Calculated properties

Calculations on cubic perovskite CaNbO3 (Pm-3m, no. 221) with DFT-PBE yield a crystallographic density D_x of 4.619 g/cm3, an average nearest-neighbor distance of 2.178 Å, a lattice parameter along the a axis of 4.022 Å and a ⟨d⟩ from the Ca site to its 12 NNs of 2.844 Å.